first transition state in the aqueous cleavage of the Si-O bond of SiF3-OB(OH)2 (a cluster model of borosilicate glass) by OH⁻, 3 further explicit waters, etchant at 1 mol/L, associative path; at this point: Si-O forms and H transfer
functional: ωB97M-V/SMD//B3LYP-D4
Wiberg bond order (WBO) of the silicon–oxygen bond to the leaving group: 0.80
IAO atomic charge at the Si centre: 2.10 e
leaving-oxygen IAO charge: -0.88 e
Wiberg bond index of the forming Si–O bond: 0.13

Al(CH3)I adsorbed on Mo(111)
functional: RPBE//rev-vdW-DF2
remark: the same calculation in rev-vdW-DF2 missed its lab check; some starts fell apart, so it may be short-lived
formation energy relative to Al(s), CH₄(g), HI(g) and H₂(g): -2.37 eV

amorphous Al₂O₃ with 7.2 OH/nm², reaction C6H6O3P* + H* → C6H6 + HO3P* at a full inhibitor layer of phenylphosphonic acid (bound by PhPO3H2 + OH* → PC6H6O3* + H2O; 3.6 per nm²), 1.11 nm² cell
functional: transition-state theory on ωB97M-V//r2SCAN+rVV10
remark: r2SCAN+rVV10 missed its lab check on layers' densities and losses; a higher saddle may lie on the way; one patch of a glass that a learned potential made; the loss may only thin the layer; the slab has a lower form
log10 of the net rate per site in s⁻¹ at 150 °C, ignoring competing reactions: -20.4
log10 of the net rate per site in s⁻¹ at 250 °C, ignoring competing reactions: -14.0
log10 of the net rate per site in s⁻¹ at 350 °C, ignoring competing reactions: -9.7
log10 of the net rate per site in s⁻¹ at 450 °C, ignoring competing reactions: -6.5

tetragonal PTO in No. 99, point defect Alᵢ
functional: HSE
remark: a lower state may be missing; this method missed its lab check on levels
ZPL for capture of a valence-band hole (initial charge state +2): 2.50 eV
E_rel (h⁺ capture at q = +2): 0.98 eV
mean phonon energy of the q → q + 1 hole-capture transition with q = +2: 79 meV
lower bound on the electron–phonon coupling strength (Huang–Rhys S) for hole capture at defect charge +2: 12.4
classical energy barrier for hole capture by multiphonon emission at charge +2: 0.59 eV
PL peak position for radiative hole capture by the +2 charge state: 1.52 eV

Na_ad on free-standing ML 2H-WSe₂
functional: HSE
stable charge state at midgap Fermi level: 1 e
q_max (stable charge states): 1 e
minimum stable charge state: 0.00 e

reaction Ti(CH3)Cp2* → TiCp2* + CH3* on Si-terminated C54-TiSi2(111)
functional: r2SCAN+rVV10//rev-vdW-DF2
remark: this method puts whole depositions too far uphill
surface reaction energy ΔE, each adsorbate in its own cell: -0.33 eV

gaseous MoCl3(NCMe)⁺, cation of: (acetonitrile)trichloromolybdenum
functional: ωB97M-V//ωB97X-D3(BJ)
multiplicity of the most stable spin state: 3

gaseous Ga(SH)3⁻, doublet, anion of: tris(sulfanyl)gallium
functional: ωB97X-D3(BJ)
Ga–S interatomic distance (central atom to ligand): 2.316 Å
S–Ga–S angle: 107 degrees

the reaction Ta(NH)I2* → TaI2* + NH* on N-terminated ε-TaN(10-11)
functional: harmonic transition-state theory on r2SCAN+rVV10//rev-vdW-DF2
remark: the same calculation in rev-vdW-DF2 missed its lab check on barriers; the saddle has no imaginary mode on a rigid slab
log10(kf/s⁻¹) at 200 °C: 1.1
log10(kf/s⁻¹) at 300 °C: 3.1
log10(kf/s⁻¹) at 400 °C: 4.5
log10 of the site-normalized backward rate constant in s⁻¹ at unit coverages, 300 °C: 7.5

freestanding 10-cation-layer (010) slab cleaved from bulk C2/m β-Ga₂O₃, indexed on a 12.2 × 3.0 × 5.8 Å cell, with 3 × (O replaced by NH) on each face per 69 Å² cell
functional: r2SCAN on r2SCAN+rVV10 geometries
remark: not checked against measurements; sensitive to the arrangement of H
magnitude of the vacuum potential step across the slab: 0.00 eV

gaseous AlMe(Me-amd), name: (N,N'-dimethylacetamidinato)(methyl)aluminium
functional: ωB97M-V without VV10//ωB97X-D3(BJ)
permanent dipole moment: 4.05 D

H2 adsorbed on α-cristobalite SiO2(101) with 2.4 OSiMe3 and 2.4 OH per nm², coverage 0.61 per nm², intact
functional: RPBE-D3//r2SCAN+rVV10
remark: not checked against measurements; one of several forms of this termination
electronic adsorption energy ΔE_ads, exothermic negative: -0.13 eV